When a Ga atom (neighbours O at 1.85, 1.91, 1.96 and 2.06 Å; H at 1.67 Å; nearest metal Zn at 3.05 Å; 1.67 Å from the defect) at interstitial H (charge -1; as H on metal; nearest metals Ga at 1.7 Å, In at 2.3 Å, Ga at 2.5 Å, Ga at 2.6 Å and Zn at 3.1 Å) in melt-quenched amorphous InGaZnO4 (quench rate 270 K/ps) is calculated with HSE06 ΔSCF on r2SCAN geometries (remark: not checked against measurements; a learned potential made the glass; usually not the lowest form at this charge; without the cell's charged background, about 0.2 eV higher per unit of positive charge), the Ga 2p BE shift vs. mean Ga BE of the defect-free film is -0.65 eV.

When a Ga atom (neighbours O at 1.89, 1.94, 1.95 and 2.05 Å; H at 1.62 Å; nearest metal Ga at 2.73 Å; 1.62 Å from the defect) at interstitial H (charge -1; as H on metal; nearest metals Ga at 1.6 Å, Ga at 2.0 Å, Ga at 2.7 Å, Ga at 2.8 Å and Ga at 3.2 Å) in am-Ga2O3 is calculated with LAK ΔSCF on r2SCAN geometries (remark: not checked against measurements; a learned potential made the glass; usually not the lowest form at this charge; without the cell's charged background, about 0.2 eV higher per unit of positive charge), the Ga 2p BE shift vs. mean Ga BE of the defect-free film is -0.16 eV.

When a Ga atom (neighbours O at 1.82, 1.86 and 1.93 Å; H at 1.55 Å; nearest metal Ga at 3.20 Å; 1.55 Å from the defect) at an O vacancy holding one H (charge -1; as H on metal; the missing O was bonded to 2 Ga and 1 Zn; nearest metals Zn at 1.2 Å, Ga at 1.8 Å, Ga at 2.2 Å, Zn at 3.1 Å and Zn at 3.6 Å) in In-Ga-Zn oxide (amorphous, 1:3:2 metal atomic ratio) is calculated with r2SCAN ΔSCF (remark: not checked against measurements; a learned potential made the glass; metals trap two of the electrons, and in HSE06 such forms are almost never as stable as charge +1; includes a lasting rearrangement of the glass; without the cell's charged background, about 0.2 eV higher per unit of positive charge), the Ga 2p BE shift vs. mean Ga BE of the defect-free film is -0.38 eV.

When a Ga atom (neighbours O at 1.89, 1.94, 1.94 and 2.20 Å; H at 1.57 Å; nearest metal Ga at 2.86 Å; 1.57 Å from the defect) at an O vacancy holding two H (charge 0; as two H on metals; the missing O was bonded to 1 In and 2 Ga; nearest metals Ga at 2.1 Å, Ga at 2.4 Å, In at 2.5 Å, Ga at 2.9 Å and Ga at 3.3 Å) in amorphous In-Ga-Zn oxide (In:Ga:Zn = 1:4:1) is calculated with r2SCAN ΔSCF (remark: not checked against measurements; a learned potential made the glass), the Ga 2p BE shift vs. mean Ga BE of the defect-free film is -0.10 eV.